First-principles data

hexagonal MoCs$_{6}$P$_{4}$ (P6$_{3}$mc, no. 186) by r2SCAN+rVV10 shifted to the HSE06 gap -> theoretical absorption edge offset above E$_{g}$ 0.54 eV, energy at which direct absorption first reaches 10 per micrometre 1.88 eV, 589 nm absorption coefficient due to k-conserving transitions 19 per μm, ideal solar conversion efficiency of a 0.5 micron thick PV cell without phonon-assisted absorption 18.8 %
Ca3Ni7Pt2 (R-3m) by r2SCAN -> ΔH$_{f}$ -0.26 eV per atom